DFT results

Compound, Space group, System, Functional, Remark, Result
AgSbSe (010) surface, Pnma, t_film = 4.3 Å, HISS+SOC, doubtful: it includes the strain energy of another functional's geometry, surface energy γ 0.3 J/m²
Sr5Sn2 (001) surface, C2/c, t_film = 12.6 Å, DFT-HSE06, doubtful: this k-mesh is coarse for a metal, WF 3.1 eV
Sr2Ag2Ga, C2/c, "(010) surface, 12.1 Å film", DFT-PBEsol, -, density of states within about 0.2 eV of the Fermi energy 0.695 states/eV per atom
ScZr2Fe, Pnma, "(100) surface, 9.4 Å film", HSE03, -, density of states within about 0.2 eV of the Fermi energy 0.882 states/eV per atom